Simulation summary

| formula | case | theory | remark | result |
|---|---|---|---|---|
| a-SiO2 with a surface OH coverage of 4.1 per nm² | reaction O-H* + Mo(NtBu)2(NMe2)2 → O-Mo(NtBu)2(NMe2)* + HNMe2 (Mo(NtBu)2(NMe2)2 = bis(tert-butylimido)bis(dimethylamido)molybdenum) at a full inhibitor layer of bis(dimethylamino)dimethylsilane (bound by SiMe2(NMe2)2 + H* → SiC4H12N* + C2H7N; 2.1 per nm²), simulation cell cross-section 1.45 nm² | optB88-vdW//r²SCAN+rVV10 | not checked against measurements; from a constrained structure, not a true saddle; one patch of a glass that a learned potential made; the slab has a lower form | transition-state energy relative to the separated reactants -0.17 eV; reaction barrier from the adsorbed state 0.97 eV |
| clean (0001) surface of ruthenium | reaction [C4H7O2]* + Ru(EtCp)2 → EtCp* + [C4H7O2]Ru(EtCp)* (Ru(EtCp)2 = bis(ethylcyclopentadienyl)ruthenium) at a full inhibitor layer of butanoic acid (bound by nPrCOOH → C4H7O2* + ½ H2; 6.3 per nm²), less one molecule per cell,, simulation cell cross-section 1.57 nm² | optB88-vdW//r²SCAN+rVV10 | not checked against measurements; from a constrained structure, not a true saddle | transition-state energy relative to the separated reactants 7.16 eV; reaction barrier from the adsorbed state 7.86 eV |
| clean (110) surface of tungsten | reaction HfCp(OMe)3 → C8H13HfO3* + H* (by C-H scission; HfCp(OMe)3 = (cyclopentadienyl)trimethoxohafnium) at a full inhibitor layer of butanethiol (bound by BuSH → C4H9* + S* + ½ H2; 2.7 per nm²), less one molecule per cell,, simulation cell cross-section 1.48 nm² | r²SCAN+rVV10 | not checked against measurements | transition-state energy relative to the separated reactants -1.10 eV; ΔE‡ shift of the TS level by the inhibitor (inhibited − uninhibited, best site on each) 2.19 eV; ΔEr for forming the adsorbed products from the non-interacting reactants -2.61 eV |
| amorphous HfO2 with 6.7 OH per nm² | reaction O-H* + Hf(OtBu)4 → O-Hf(OtBu)3* + tBuOH (Hf(OtBu)4 = tetrakis(tert-butoxo)hafnium) at a full inhibitor layer of butanethiol (bound by BuSH + OH* → C4H9S* + H2O; 3.3 per nm²), less one molecule per cell,, 1.19 nm² cell | rev-vdW-DF2//r²SCAN+rVV10 | not checked against measurements; an unconfirmed saddle; one patch of a glass that a learned potential made | transition-state energy relative to the separated reactants -0.34 eV; ΔE‡ shift of the TS level by the inhibitor (inhibited − uninhibited, best site on each) 1.16 eV |
| a-Al2O3 with a surface OH coverage of 7.2 per nm² | reaction O-H* + MoO2Cl2 → O-MoO2Cl* + HCl at a full inhibitor layer of HCOOH (bound by HCOOH + OH* → CHO2* + H2O; 4.5 per nm²), less one molecule per cell,, simulation cell cross-section 1.11 nm² | HSE06-D3(BJ)//r²SCAN+rVV10 | not checked against measurements; an unconfirmed saddle; one patch of a glass that a learned potential made; the slab has a lower form | transition-state energy relative to the separated reactants 0.24 eV; reaction barrier from the adsorbed state 1.19 eV |
| amorphous Si3N4 with 4.3 NH2 and 4.3 NH per nm² | reaction N-H* + MoCl5 → N-MoCl4* + HCl at a full inhibitor layer of pinacolborane (bound by HBpin + H* → BC6H12O2* + H2; 1.7 per nm²), less one molecule per cell,, 1.16 nm² cell | rev-vdW-DF2//r²SCAN+rVV10 | not checked against measurements; its edge-sharing tetrahedra may be unusually reactive; one patch of a glass that a learned potential made; the slab has a lower form | transition-state energy relative to the separated reactants -0.90 eV; reaction barrier from the adsorbed state 0.56 eV; ΔE‡ shift of the TS level by the inhibitor (inhibited − uninhibited, best site on each) -0.07 eV; ΔEr for forming the adsorbed products from the non-interacting reactants -1.03 eV; overall reaction energy, separated reactants to separated products -0.69 eV |
| bare Mo(110) | reaction Hf(NMe2)4 → Hf(NMe2)3* + NMe2* (Hf(NMe2)4 = tetrakis(dimethylamido)hafnium) at a full inhibitor layer of pyridine (bound by pyridine → C5H4N* + ½ H2; 4.6 per nm²), less one molecule per cell,, 1.54 nm² cell | rev-vdW-DF2//r²SCAN+rVV10 | not checked against measurements | transition-state energy relative to the separated reactants 1.51 eV; reaction barrier from the adsorbed state 2.05 eV; ΔE‡ shift of the TS level by the inhibitor (inhibited − uninhibited, best site on each) 4.25 eV; ΔEr for forming the adsorbed products from the non-interacting reactants -0.04 eV |
| amorphous MoO3 with 4.1 OH per nm² (a model of molybdenum's native oxide) | reaction Hf(NMe2)4 → Hf(NMe2)3* + NMe2* (Hf(NMe2)4 = tetrakis(dimethylamido)hafnium) at a full inhibitor layer of (dimethylamino)trimethylsilane (bound by SiMe3(NMe2) + H* → SiC3H9* + C2H7N; 2.7 per nm²), less one molecule per cell,, 1.46 nm² cell | optB88-vdW//r²SCAN+rVV10 | not checked against measurements; from a constrained structure, not a true saddle; one patch of a glass that a learned potential made | transition-state energy relative to the separated reactants -0.58 eV; ΔE‡ shift of the TS level by the inhibitor (inhibited − uninhibited, best site on each) 0.79 eV |